Simulation summary

- a-HfO2 with an OH site density of 6.7 sites/nm², reaction HfCl4 → HfCl3* + Cl*, at a gas pressure of 10 Pa, in a 1.19 nm² simulation cell: transition-state theory on optB88-vdW//r2SCAN+rVV10 (remark: r2SCAN+rVV10 missed its lab check on sticking probabilities; one patch of a glass that a learned potential made) log10 of the rate constant of the reaction from the adsorbed state in s⁻¹ (250 °C) 6.0
- amorphous SiO2 with 4.1 OH per nm², reaction [C2H3O2]* + HfCl4 → Cl* + [C2H3O2]HfCl3 at a full inhibitor layer of acetic acid (bound by AcOH + OH* → C2H3O2* + H2O; 3.4 per nm²), less one molecule per cell,, 1.45 nm² cell, gas at 10 Pa: transition-state theory on optB88-vdW//r2SCAN+rVV10 (remark: not checked against measurements; one patch of a glass that a learned potential made; the slab has a lower form; with estimated vibrations) log10 of the rate constant of the reaction from the adsorbed state in s⁻¹ (250 °C) -0.5
- amorphous Si3N4, surface groups: 4.3 NH2/nm² + 4.3 NH/nm², reaction [C4H11N]* + HfCl4 → [C4H11N]·HfCl4* at a full inhibitor layer of butylamine (bound by BuNH2 → C4H11N*; 1.7 per nm²), at a gas pressure of 10 Pa, in a 1.16 nm² simulation cell: transition-state theory on HSE06-D3(BJ)//r2SCAN+rVV10 (remark: not checked against measurements; an unconfirmed saddle; its edge-sharing tetrahedra may be unusually reactive; one patch of a glass that a learned potential made; the reference layer relaxed to a lower form; the slab has a lower form; with estimated vibrations) log10 of the rate constant of the reaction from the adsorbed state in s⁻¹ (250 °C) -3.4
- Ge(100)-(2×1), with one H on each dimer atom, reaction PCl3 → PCl2* + Cl*, 1.28 nm² cell, gas at 10 Pa: transition-state theory on optB88-vdW//r2SCAN+rVV10 (remark: r2SCAN+rVV10 missed its lab check on sticking probabilities; a lower path may exist; a structure isn't fully relaxed; other bonds change too; the saddle may be that of another motion; with estimated vibrations) log10 of the rate constant of the reaction from the adsorbed state in s⁻¹ (250 °C) -4.4